Within HSE06, the (001) face of Ga2Al in P4/mmm (12.2 Å thick film) is found to have a calculated band gap of 0.0 eV.
The (110) face of MoPt3 in Pmmm (6.8 Å thick film) was studied in HSE06, where its calculated band gap equals 0.0 eV.